When a Ni-for-Ti substitution (Ni$_\text{Ti}$) in rutile TiO$_{2}$ in P4$_{2}$/mnm (charge -1, spin 1/2, about C2h symmetry, nucleus: Ni with 6 O at 1.91 to 2.05 Å, part of the defect and with the most spin) is calculated with r2SCAN on HSE06 geometries (remark: not checked against measurements), the quadrupole coupling eQVzz/h of ⁶¹Ni is -29.3 MHz.
We ran PBEsol on HSE06 geometries on a Ni-for-Al substitution (Ni$_\text{Al}$) in α-Al$_{2}$O$_{3}$ in R$\bar{3}$c (charge -1, spin 1, about C3 symmetry, nucleus: Ni with 6 O at 1.98 to 2.07 Å, part of the defect and with the most spin) (remark: not checked against measurements) and found that its quadrupole coupling eQVzz/h of ⁶¹Ni is -0.98 MHz.